Compound & Space group & Theory & Remark & Result \\
\hline
BaRhPO6 & P-31c & MS0 & doubtful: it includes the strain energy of another functional's geometry & ΔEf -1.90 eV/atom \\
Co2GaGe & No. 225 & DFT (PBEsol) & - & orbital part of the moment on the most strongly magnetic element 0.026 Bohr magnetons \\